Computed values

According to HSE06, the (010) surface plane of CNSc4 in C2/m (slab thickness = 8.1 Å) has a work function of 3.13 eV.
According to r2SCAN, the (110) surface plane of Ca2PtAu intermetallic in P4/mmm (slab thickness = 9.9 Å) has a work function of 2.84 eV.
According to HSE06, the (10-10) surface plane of V3Mo2Cr4 intermetallic in P-3m1 (slab thickness = 14.4 Å) has a work function of 4.00 eV.
At the r2SCAN level, the (010) surface plane of ordered Ga0.5Al0.5As0.5Sb0.5 in Cm (slab thickness = 13.3 Å) shows a work function of 4.54 eV.
According to PBEsol, the (11-20) surface plane of Al2C (aluminum carbide) in P-3m1 (slab thickness = 6.2 Å) has a work function of 4.49 eV.
According to PBEsol, the (11-20) surface of Nb4B2SnGe in P-6m2 (6.5 Å film) has a work function of 4.07 eV.
At the BEEF-vdW level, the (100) surface plane of TiVN (titanium vanadium nitride) in P4/nmm (slab thickness = 4.5 Å) shows a work function of 3.65 eV.
At the r2SCAN level, the (10-10) surface of In3Se in R-3m (4.5 Å film) (remark: doubtful) shows a work function of 4.25 eV.
According to rev-vdW-DF2, the (111) surface plane of cubic Al3Ti (slab thickness = 9.1 Å) has a work function of 4.45 eV.
At the PBEsol level, the (11-20) surface of Zr2Ga in P63/mmc (9.6 Å film) shows a work function of 4.04 eV.
At the r2SCAN+rVV10 level, the (010) surface plane of VNiGe (vanadium nickel germanide) in P2_1/m (slab thickness = 12.1 Å) shows a work function of 4.76 eV.
According to r2SCAN, the (100) surface of V5Mo in C2/m (11.0 Å film) has a work function of 3.90 eV.
At the mBEEF level, the (110) surface plane of Ti3Cu2Ga intermetallic in P4/mmm (slab thickness = 7.9 Å) shows a work function of 4.03 eV.
At the LDA level, the (110) surface plane of CoCu3Al intermetallic in I4mm (slab thickness = 3.8 Å) shows a work function of 4.78 eV.
According to LDA, the (0001) surface of Ti2TaMo2 in R-3m (4.6 Å film) has a work function of 3.92 eV.
According to r2SCAN+SOC, the (001) surface plane of TaAl intermetallic in I4_1/amd (slab thickness = 10.7 Å) has a work function of 4.16 eV.